DFT results

crystal; case; functional; remark; result
amorphous InGaZnO_x (In/Ga/Zn molar ratio 1/4/1); "O atom (bonded to 2 Ga and 2 Zn; 2.55 Å from the defect) at an O vacancy with one H 2.5 Å away (charge +1; as H on metal; the missing O was bonded to 3 Ga; the metals nearest to the vacant site are Ga at 1.8 Å, Ga at 2.2 Å, Ga at 2.3 Å, Zn at 2.8 Å and Ga at 3.1 Å)"; LAK on r2SCAN geometries; "such values missed their lab check; a learned potential made the glass"; ¹⁷O NMR quadrupolar coupling parameter C_Q -2.19 MHz
monoclinic HfO2; Sn–H defect pair (Sn_Hf–H_i), spin state with total moment 1 μB for defect charge 0 and 0 μB for defect charge -1, metastable form of the defect at charge 0; r²SCAN; "one charge is never the lowest (negative U); it has rearranged away from the named sites; such energies were too low in their lab check"; "vertical emission energy for radiative capture of an electron by the defect in charge state 0 0.86 eV; vertical optical transition energy for electron ionization at q = -1 4.10 eV"
ZnTe:Al (F-43m, N_Al = 5.6×10²⁰ cm⁻³, 3.12% of Zn sites); regular array of uncharged dopant atoms, r2SCAN+rVV10-optimized cell of the undoped host, spin-orbit effects omitted; TASK on r2SCAN geometries; the same calculation in HSE06 missed its lab check; theoretical ΔE_g (undoped host, same electron density, jellium background) -0.024 eV
the reaction acac* → CH3C(O)CHC(CH2)O* + H* on Ir(100); acac: acetylacetonate; rev-vdW-DF2; not checked against measurements; energy of reaction with all species adsorbed separately -0.56 eV
hydroxylated hexagonal La2O3(0001), with 10.0 OH per nm²; "Cl atom (in AlClHO; bonded to Al; accepting an H bond from O) of the adsorbed product of the step O-AlMeCl* + H2O → O-AlCl(OH)* + CH4 (earlier: AlMe2Cl monomer binds at O-H and loses Me as CH4), coverage 0.83 per nm²"; r2SCAN on r2SCAN+rVV10 geometries; "one of several forms of this termination; the surface is metastable, as it has a lower form; the product may have lower forms"; Cl Bader charge (ground state) -0.85 e
a-InZnO (In:Zn = 1:2); "O atom (bonded to 2 In and 2 Zn; to 2 In and 1 Zn without the defect; 3.73 Å from the defect) at an O vacancy holding one H (charge -1; as H on metal; the missing O was bonded to 2 In and 2 Zn; nearest metals In at 1.9 Å, Zn at 2.1 Å, Zn at 2.1 Å, In at 2.2 Å and Zn at 3.5 Å)"; r²SCAN; "such values missed their lab check; a learned potential made the glass; it may ionize in a larger cell; metals trap two of the electrons, and in HSE06 such forms are almost never as stable as charge +1"; "¹⁷O NMR quadrupolar coupling parameter C_Q 2.77 MHz; quadrupolar asymmetry 0.20"
diamond (C); Rh substitutional (Rh_C), charge 0, spin 1/2, about C3v symmetry, nucleus: C with 4 C at 1.52 to 1.55 Å, 2.26 Å from the atom with the most spin, mean of 3 alike; r2SCAN on HSE06 geometries; -; local spin population from Voronoi analysis 0.029 electrons
amorphous InGaZnO_x (In/Ga/Zn molar ratio 1/2/1); "Zn atom (bonded to 5 O; to 4 O without the defect; 3.91 Å from the defect) at an O vacancy (charge +2; the missing O was bonded to 2 Ga and 2 Zn; nearest metals Ga at 2.1 Å, Zn at 2.2 Å, Zn at 2.5 Å, Ga at 2.6 Å and Ga at 3.4 Å)"; HSE06 on r2SCAN geometries; "such values missed their lab check; a learned potential made the glass"; ⁶⁷Zn C_Q -24.7 MHz